{"formula": "Li2CeI2Cl4", "sg": "C2/m", "xc": "r2SCAN+rVV10", "formation energy [eV/atom]": -1.9}
{"formula": "BaPtBi", "sg": "P-6m2", "xc": "r2SCAN+rVV10, from the optical spectrum", "plasma energy of the free electrons [eV]": 3.97}
{"formula": "SrF (strontium monofluoride)", "sg": "P4/nmm", "xc": "r2SCAN", "resistivity at 300 K [μΩ cm]": 7}
{"formula": "CsAuS", "sg": "Cmcm", "xc": "G0W0 with spin-orbit coupling", "computed band gap [eV]": 3.3}